Simulation summary

V2MoO8, 2D slab, +1% uniaxial strain along a shortest lattice vector by HSE -> theoretical smallest direct gap 3.087 eV